{"formula": "orthorhombic La3GeC(100)", "sg": "Pnma, No. 62", "xc": "DFT-r2SCAN", "work function [eV]": 2.3}
{"formula": "hexagonal Nb4ErSe8", "sg": "P-6m2, No. 187", "xc": "r2SCAN+rVV10", "bulk modulus [GPa]": 72}
{"formula": "monoclinic Os4Ta5Li", "sg": "C2/m, No. 12", "xc": "DFT-r2SCAN", "shear modulus [GPa]": 116, "Young's modulus [GPa]": 301}
{"formula": "orthorhombic Cs3SiB11H2", "sg": "Cmcm, No. 63", "xc": "r2SCAN+rVV10", "magnetic moment [μB per atom]": 0.0}
{"formula": "orthorhombic Cd2SiO4", "sg": "Pnma, No. 62", "case": "neutral V_Cd center, Cd-rich", "xc": "DFT-r2SCAN", "formation energy [eV]": 5.5}
{"formula": "orthorhombic TaZn2N3", "sg": "Cmc21, No. 36", "xc": "the study of doping limits (r2SCAN, against HSE06's band edges)", "p-type doping limit above the valence-band top [eV]": 1.26, "n-type doping limit below the conduction-band bottom [eV]": 0.30}
{"formula": "tetragonal AlAgSiS4", "sg": "I-4, No. 82", "xc": "DFT-HSE06", "calculated least direct gap [eV]": 4.30, "calculated band gap with spin-orbit coupling [eV]": 3.99, "density [g/cm³]": 3.09, "energy above competing phases [meV/atom]": 20}
{"formula": "monoclinic Mo3NaO2N2", "sg": "P21/m, No. 11", "xc": "DFT-PBEsol", "shear modulus [GPa]": 135, "Young's modulus [GPa]": 336}
{"formula": "trigonal Ta4Ca2C5(0001)", "sg": "P-3m1, No. 164", "xc": "DFT-r2SCAN", "work function [eV]": 3.8}
{"formula": "orthorhombic AuPd2Y7", "sg": "Cmc21, No. 36", "xc": "BEEF-vdW", "largest atomic moment [μB]": 0.22, "magnetisation [T]": 0.12, "size of the spin polarisation at Fermi level [%]": 14}
{"formula": "hexagonal RuCuBa2O6", "sg": "P63/mmc, No. 194", "xc": "DFT-r2SCAN", "formation energy [eV per atom]": -1.9}
{"formula": "Ge3Se5", "sg": "P-3m1", "xc": "DFT-PBEsol", "bulk modulus [GPa]": 35}